First-principles data

* zinc blende Al0.83Sc0.17N with O on 6.25% of the anion sites and compensating vacancies on 2.08% of the cation sites, stress-free, one quasi-random Al39Sc8N45O3 cell: r2SCAN+rVV10 volume per cation site 21.96 Å³